anisotropic Eliashberg theory in r²SCAN run on orthorhombic NiPdSn2 intermetallic in Pmc21 finished: superconducting temperature by anisotropic Eliashberg theory in r2SCAN = 0.0 K
anisotropic Eliashberg theory in r²SCAN run on Ti6ON5 in C2/m finished: superconducting temperature by anisotropic Eliashberg theory in r2SCAN = 18.3 K
anisotropic Eliashberg theory in r²SCAN run on tetragonal Sc4AsS3 in I4/mmm finished: superconducting temperature by anisotropic Eliashberg theory in r2SCAN = 2.0 K
anisotropic Eliashberg theory in r²SCAN run on Ti8C2N3 in C2/m finished: superconducting temperature by anisotropic Eliashberg theory in r2SCAN = 0.3 K
anisotropic Eliashberg theory in r²SCAN run on tetragonal La3Ni2B2N3 in I4/mmm finished: superconducting temperature by anisotropic Eliashberg theory in r2SCAN = 1.8 K [experiment: superconducting temperature 14 K]
anisotropic Eliashberg theory in r²SCAN run on monoclinic hafnium nitride Hf4N3 in C2/m finished: superconducting temperature by anisotropic Eliashberg theory in r2SCAN = 1.4 K
anisotropic Eliashberg theory in r²SCAN run on cubic ZrCu4Ag intermetallic in F-43m finished: superconducting temperature by anisotropic Eliashberg theory in r2SCAN = 1.4 K
anisotropic Eliashberg theory in r²SCAN run on monoclinic platinum germanide Pt5Ge in C2/m finished: superconducting temperature by anisotropic Eliashberg theory in r2SCAN = 0.0 K
anisotropic Eliashberg theory in r²SCAN run on trigonal lanthanum iridium iodide La4Ir2I3 in P-3m1 finished: superconducting temperature by anisotropic Eliashberg theory in r2SCAN = 1.0 K
anisotropic Eliashberg theory in r²SCAN run on rhombohedral scandium indium sulfide ScIn2S4 in R-3m finished: superconducting temperature by anisotropic Eliashberg theory in r2SCAN = 8.5 K
anisotropic Eliashberg theory in r²SCAN run on cubic Laves phase LuAl2 finished: superconducting temperature by anisotropic Eliashberg theory in r2SCAN = 0.1 K [experiment: superconducting temperature 1.02 K (C15 (Cu2Mg type))]
anisotropic Eliashberg theory in r²SCAN run on orthorhombic Li4ScPd3 intermetallic in Immm finished: superconducting temperature by anisotropic Eliashberg theory in r2SCAN = 0.0 K